DFT results

Calculations on the gas-phase dissociative electron attachment e⁻ + nacnac → CH3NC(CH3)CHC(CH3)N⁻ + CH3 (parent molecule: the neutral radical of the N,N'-dimethyl-2,4-pentanediiminato ligand) with r²SCAN-D4//ωB97X-D3(BJ) (remark: not checked against measurements) yield a thermochemical threshold Eth(0 K) of 0.92 eV.
Calculations on the 180° domain wall on (010) in polar orthorhombic (Pca21) Hf0.5Zr0.5O2 (with the tetragonal pattern reversed and the polar layers in register, which is locally Pbca, cations ordered in planes that alternate along c, at +2% biaxial strain across the polar axis) with r²SCAN+rVV10 (remark: not checked against measurements) yield a calculated band gap Eg (of a single domain, on the supercell's k-mesh) of 4.49 eV, a calculated band gap Eg (with the walls, on the supercell's k-mesh) of 4.40 eV, an upward shift of the valence band top from its single-domain position of -0.01 eV and a change in conduction band minimum from the single-domain value of -0.09 eV.
Calculations on P substituting for Co at the coincidence interface of Si-terminated CoSi2(111) with β-Si3N4(0001) (most open Co site, solute density 1/0.49 nm⁻², coincidence cell 4:1, twist 0°, ε(Si3N4) = -1.2%, -1.2%) with r²SCAN (remark: not checked against measurements; an idealized interface, with no sites tried inside the Si3N4) yield an E_seg relative to a substitutional site in bulk CoSi2 (negative if bound) of -0.77 eV.
With rev-vdW-DF2, we obtain for CH3NCH adsorbed on Mo(111) (remark: this method missed its lab check) a formation energy (gas-phase references: CH4, NH3, H2) of 1.23 eV.
With harmonic transition-state theory on r²SCAN+rVV10//rev-vdW-DF2, we obtain for the reaction Ni(dmap)2* → Ni(dmap)* + dmap* on Ni(111) (dmap: 1-dimethylamino-2-propoxide) (remark: the same calculation in rev-vdW-DF2 missed its lab check on barriers; DFT didn't follow the whole path) a log10 kf(200 °C) in s⁻¹ of 5.4, a log10 kf(300 °C) in s⁻¹ of 6.7, a log10 kf(400 °C) in s⁻¹ of 7.7, a log10 of the site-normalized backward rate constant in s⁻¹ at unit coverages, 300 °C of 1.8 and a log10 of the reaction probability per gas-surface collision at 300 °C of 0.0.
Calculations on off-center C on Al's site in CaAl4 (I4/mmm, No. 139) (Wyckoff position 4e (Al)) with r²SCAN (remark: a host atom left its site as it relaxed; may depend on the cell's size) yield a ΔV_rel, 180-site supercell of -24.8 Å^3, a minimum interatomic distance between the defect atom and Al of 2.03 Å and a Δr(C), displacement of the defect atom from the site centre of 0.91 Å.
Calculations on the open step along [11-2] on the (111) surface of Rh (rhodium metal) (Fm-3m, No. 225) (no reconstruction, monolayer-high, from the (354) vicinal surface with 10.7 Å wide terraces) with GGA-PBEsol (remark: the same calculation in r2SCAN+rVV10 missed its lab check) yield a step formation energy E_step per unit cell along the step of 1082 meV and an E_step per unit length of 234.1 meV/Å.
With RPBE//rev-vdW-DF2, we obtain for HCN adsorbed on Si-terminated ZrSi2(021) (axes c < a < b) (remark: the same calculation in rev-vdW-DF2 missed its lab check on binding energies) an adsorption Gibbs free energy ΔG_ads(T, p) at T = 200 °C and p = 10 Pa, harmonic approximation of 0.32 eV, an adsorption Gibbs free energy ΔG_ads(T, p) at T = 300 °C and p = 10 Pa, harmonic approximation of 0.59 eV and an adsorption Gibbs free energy ΔG_ads(T, p) at T = 400 °C and p = 10 Pa, harmonic approximation of 0.85 eV.
With r²SCAN with a full core hole, we obtain for an O atom (neighbours Ga at 1.84 Å (which has 3 O), Zn at 1.95 Å (5 O), Zn at 1.98 Å (5 O); 2.53 Å from the defect) at an O vacancy (charge 0; the missing O was bonded to 1 In, 1 Ga and 2 Zn; nearest metals Ga at 1.5 Å, Zn at 1.7 Å, In at 2.3 Å, Zn at 2.6 Å and Zn at 3.3 Å) in glassy InGaZnO4 (broadened by 1 eV, energy scale aligned to the experimental peak of ZnO) (remark: such values missed their lab check; a learned potential made the glass) an O K-edge NEXAFS peak position (5th of 5) of 546.6 eV.
With PBEsol on HSE06 geometries, we obtain for the Sn–vacancy pair (V_Si–Sn_Si) in silicon-I (charge +1, spin 1/2, about C2h symmetry, nucleus: Si with 4 Si at 2.35 to 2.36 Å, 3.89 Å from the atom with the most spin, mean of 4 alike) (remark: sensitive to the k-mesh) a net spin within the atom's Voronoi cell of 0.018 electrons.
Calculations on an O atom (bonded to 2 In and 2 Zn at 1.97 to 2.23 Å) in amorphous oxide with a metal composition of In:Ga:Zn = 2:1:3 (defect-free quenched configuration #2) with HSE06 on r²SCAN geometries (remark: such values missed their lab check; a learned potential made the glass) yield a C_Q (e²qQ/h) of ¹⁷O of 5.94 MHz.
Calculations on a Ga atom (bonded to 4 O at 1.83 to 1.87 Å) (the lower in coupling of 2 such) in amorphous gallium zinc oxide with an atomic Ga:Zn ratio of 1:1 (defect-free quenched configuration #1) with HSE06 on r²SCAN geometries (remark: such values missed their lab check; a learned potential made the glass) yield a ⁷¹Ga quadrupole coupling constant (C_Q) of -14.4 MHz.
With B2GP-PLYP-D3(BJ)//ωB97X-D3(BJ), we obtain for gaseous Fe(OH) (name: hydroxoiron) (remark: not checked against measurements) an anion vertical electron detachment energy (VEDE) of 1.15 eV.
Calculations on HfCl4 adsorbed on a-HfO2 slab with 6.7 surface OH per nm² (surface cell area 1.19 nm², p = 10 Pa) with transition-state theory on HSE06-D3(BJ)//r²SCAN+rVV10 (remark: not checked against measurements; one patch of a glass that a learned potential made) yield a lg θeq for molecular adsorption at 250 °C, with no reactions considered of 0.0.
Calculations on thermal ALD of Ru on Ru(10-15) from Ru(tmm)(CO)3, then O3 (doses: 10 Pa for 2 s then 100 Pa for 10 s, with 5 s purges, tmm: trimethylenemethane) with a mean-field microkinetic model on RPBE//rev-vdW-DF2 (worse than guessing on published processes) (remark: this model missed its lab check; every site acts as a step edge in the model; the precursor already loosens a ligand as it lands; the model has no sink for the precursor's carbon, so any that stays limits growth; saturation is unsure, as dense layers rebuild the surface) yield a lower bound of the atomic layer deposition temperature window, scanned over 50–400 °C of 200 °C.
With RPBE, we obtain for the Σ59 (3 3 10)[1-10] symmetric tilt grain boundary in bcc Nb (remark: not checked against measurements; may depend on the cell's size) a work of separation into two free surfaces of 3.27 J/m2.